First-principles data

Ni3Ga2Al [Cmmm, orthorhombic]; DFT (r2SCAN); shear modulus of elasticity: 62 GPa; E: 167 GPa
Na2Ge2O5 [Pbca]; DFT (r2SCAN); self-trapping energy EST of a hole: 1.02 eV; STH level depth: 2.37 eV
4Hb-TaSe2 [P63/mmc, hexagonal]; r2SCAN+rVV10; volumetric mass density: 8.52 g/cm^3; energy relative to the most stable decomposition products: 9 meV/atom; atomisation energy per atom: 5.51 eV atom⁻¹; electronic DOS g(EF): 0.44 per eV per atom; vs experiment: TaSe2 (2H, P63/mmc): density = 8.669 g/cm³
Ba5Ti3O10(O2) [Cm]; r2SCAN+rVV10; magnetic moment per atom: 0.0 μ_B/atom
LiCuSnS3(021) slab [Cc, monoclinic]; DFT (r2SCAN) (remark: may be polar); surface energy: 0.5 J/m2
FeB(001) slab [Pccn, orthorhombic]; PET-MAD; adsorption energy of intact H2 from a machine-learned potential, with geometries optimized by the same potential: -0.66 eV
K2MgSnO4(10-1) slab [P2/c, monoclinic]; DFT (r2SCAN); r2SCAN E_ads(H2, molecular): -0.09 eV
Cu3WO6 [Pa-3, cubic]; r2SCAN+U; magnetic moment per atom: 0.0 μ_B/atom
BeZr4Ta2Br12(10-3) slab [P-1, triclinic]; r2SCAN+rVV10; surface energy: 0.3 J/m2
half-Heusler YPdSb(100) slab; DFT (r2SCAN) (remark: on (100), next to Pd); energy barrier for H2 dissociation from the molecularly adsorbed state (r²SCAN): 0.23 eV; r2SCAN transition-state energy for H2 dissociation: -0.03 eV; E_ads(dissociated H2, adjacent fragments, r2SCAN): -0.10 eV
CsTi15N18 [P-31m, trigonal]; DFT (r2SCAN); volumetric mass density: 4.52 g/cm^3; energy relative to the most stable decomposition products: 43 meV/atom; atomisation energy per atom: 6.34 eV atom⁻¹; electronic DOS g(EF): 0.30 per eV per atom
Ti2Si2AsTe [P4/nmm]; DFT (r2SCAN); magnetic moment per atom: 0.0 μ_B/atom
ZnAl6As4Se4 [I-42m, tetragonal], Be at the Al position; the study of a defect in HSE06 (with r2SCAN+rVV10's lattice and size correction); EA − E_VBM of the defect (HSE06): 0.30 eV; distance of the deepest charge transition level from the closer band edge, calculated with HSE06: 0.30 eV
Pb3Ti2SnO12 [P-1, triclinic]; G0W0 from r2SCAN; calculated Eg^QP (G₀W₀): 2.41 eV
Sr2Bi2W3SiO16 [P-4, tetragonal]; hybrid DFT (HSE06); calculated min. direct gap: 4.56 eV; calculated band gap including spin-orbit coupling: 4.09 eV
Sn [I-43m, cubic]; r2SCAN+rVV10; volumetric mass density: 5.16 g/cm^3; energy relative to the most stable decomposition products: 96 meV/atom; atomisation energy per atom: 3.37 eV atom⁻¹; vs experiment: Sn (A5, I41/amd): density = 7.3 g/cm³ (298 K); Sn (I41/amd): cohesive energy = 3.13 eV per atom